NiCo2TaSi5, (11-20) thin film, about 8 Å thick (on the ordered crystal's own axes) by DFT-PBEsol → N(E) within ~0.2 eV of EF 0.498 states/eV per atom
Rb2TeAt6 (I4/m, #87), (101) surface plane, 13.5 Å film by r2SCAN+SOC (remark: doubtful: it includes the strain energy of another functional's geometry) → surface formation energy 0.07 J m⁻²
Fe2AsPSe2 (P2_1, #4) by DFT-HSE06 → me* 3.41 mₑ
Mg2CuInS4 (I-42m), (100) surface, 11.2 Å film by DFT-r2SCAN → EA 3.62 eV
ScOCl (Pmmn, #59), 2D slab, 1 layer by SG4 → me* 1.19 mₑ
MoSSe, Cl substituting for S in a sheet, 1 in 12 by DFT-r2SCAN (remark: doubtful) → work function Φ 4.47 eV
Rh2B (Pnnm, #58), (001) surface plane, 4.7 Å film by HISS+SOC (remark: doubtful: it includes the strain energy of another functional's geometry) → surface formation energy 2.80 J m⁻²
Au6LuY (Pmm2, #25) by DFT-PBEsol → B0 130 GPa